Calculations on a sheet of WMo3Se4Te4 with LDA (remark: doubtful) yield an ionization energy of 5.74 eV.